Computed values

formula; symmetry; system; functional; result
Pt₈Sb; I4/mmm; neutral Pt vacancy (V_Pt) (next to 11 Pt and 1 Sb), in the antimony-rich limit, using a cell of 27 atoms; PBEsol; formation energy 0.91 eV
ScZrCu₄Ga₂; P6̄m2; (112̄0) facet, 6.2 Å slab; PBEsol; density of states within about 0.2 eV of the Fermi level 0.673 states/eV per atom
Mg4Sc3Ag; P4/mmm; (110) surface, 12.3 Å film; HISS; work function 3.82 eV
CdPSe₂S; C2/m; two-dimensional crystal, 1L nanosheet; r2SCAN+D3(BJ); mean electron effective mass 0.23 m_e